Simulation summary

NdScTe<sub>3</sub> (Pnma)
functional: r2SCAN+rVV10
phonon mean-free-path at a normalised accumulated thermal conductivity of 0.5 at 300 K (Peierls–Boltzmann equation, r²SCAN): 10.3 nm
proportion of heat-carrying phonon scattering due to four-phonon interactions in an r2SCAN BTE calculation at 300 K: 8.2 %

BS (P6<sub>3</sub>/mmc)
functional: r2SCAN+rVV10
phonon mean-free-path at a normalised accumulated thermal conductivity of 0.5 at 300 K (Peierls–Boltzmann equation, r²SCAN): 284.5 nm
lattice contribution to the thermal conductivity at 300 K (directional average, single isotope per element, r2SCAN + BTE): 180.87 W/mK
proportion of heat-carrying phonon scattering due to four-phonon interactions in an r2SCAN BTE calculation at 300 K: 1.8 %

Hf<sub>3</sub>RhO (Cmcm)
functional: r²SCAN
phonon mean-free-path at a normalised accumulated thermal conductivity of 0.5 at 300 K (Peierls–Boltzmann equation, r²SCAN): 24.5 nm
proportion of heat-carrying phonon scattering due to four-phonon interactions in an r2SCAN BTE calculation at 300 K: 6.1 %
r2SCAN isotope effect P = (κ<sub>pure</sub> − κ<sub>nat</sub>)/κ<sub>nat</sub> on the lattice thermal conductivity at 300 K: 0.34 %

Y6IrO12 (R-3)
functional: r²SCAN
phonon mean-free-path at a normalised accumulated thermal conductivity of 0.5 at 300 K (Peierls–Boltzmann equation, r²SCAN): 45.0 nm
proportion of heat-carrying phonon scattering due to four-phonon interactions in an r2SCAN BTE calculation at 300 K: 7.1 %

Sc<sub>3</sub>AsTe<sub>3</sub> (P2<sub>1</sub>/m)
functional: r²SCAN
phonon mean-free-path at a normalised accumulated thermal conductivity of 0.5 at 300 K (Peierls–Boltzmann equation, r²SCAN): 40.7 nm
proportion of heat-carrying phonon scattering due to four-phonon interactions in an r2SCAN BTE calculation at 300 K: 5.1 %

Au2GeO3 (Cmc21)
functional: r²SCAN
phonon mean-free-path at a normalised accumulated thermal conductivity of 0.5 at 300 K (Peierls–Boltzmann equation, r²SCAN): 19.1 nm
proportion of heat-carrying phonon scattering due to four-phonon interactions in an r2SCAN BTE calculation at 300 K: 13.5 %

CsGaP (Immm)
functional: r²SCAN
phonon mean-free-path at a normalised accumulated thermal conductivity of 0.5 at 300 K (Peierls–Boltzmann equation, r²SCAN): 8.9 nm
proportion of heat-carrying phonon scattering due to four-phonon interactions in an r2SCAN BTE calculation at 300 K: 18.8 %
r2SCAN isotope effect P = (κ<sub>pure</sub> − κ<sub>nat</sub>)/κ<sub>nat</sub> on the lattice thermal conductivity at 300 K: 0.6 %

Bi2MnScO6 (C2/c)
functional: r²SCAN
phonon mean-free-path at a normalised accumulated thermal conductivity of 0.5 at 300 K (Peierls–Boltzmann equation, r²SCAN): 14.3 nm
proportion of heat-carrying phonon scattering due to four-phonon interactions in an r2SCAN BTE calculation at 300 K: 14.0 %

Cr<sub>4</sub>GeS<sub>8</sub> (F-43m)
functional: r²SCAN
phonon mean-free-path at a normalised accumulated thermal conductivity of 0.5 at 300 K (Peierls–Boltzmann equation, r²SCAN): 134.2 nm
proportion of heat-carrying phonon scattering due to four-phonon interactions in an r2SCAN BTE calculation at 300 K: 2.4 %

In<sub>5</sub>SnSb<sub>3</sub>Te (P1)
functional: r2SCAN+rVV10
phonon mean-free-path at a normalised accumulated thermal conductivity of 0.5 at 300 K (Peierls–Boltzmann equation, r²SCAN): 158.4 nm
proportion of heat-carrying phonon scattering due to four-phonon interactions in an r2SCAN BTE calculation at 300 K: 18.7 %

Sc<sub>7</sub>Ru<sub>2</sub>Te<sub>2</sub> (Imm2)
functional: r²SCAN
phonon mean-free-path at a normalised accumulated thermal conductivity of 0.5 at 300 K (Peierls–Boltzmann equation, r²SCAN): 27.8 nm
proportion of heat-carrying phonon scattering due to four-phonon interactions in an r2SCAN BTE calculation at 300 K: 5.7 %

ScCr(BO3)2 (R-3)
functional: r²SCAN
phonon mean-free-path at a normalised accumulated thermal conductivity of 0.5 at 300 K (Peierls–Boltzmann equation, r²SCAN): 52.1 nm
proportion of heat-carrying phonon scattering due to four-phonon interactions in an r2SCAN BTE calculation at 300 K: 3.2 %